Computed values

HSE06 predicts that K6B2SbAsP2 in P1 (remark: doubtful: it includes the strain energy of another functional's geometry) has a formation energy referenced to the P1 phases of K6B2AsP3 and K6B2Sb3As of -1.134 meV atom⁻¹.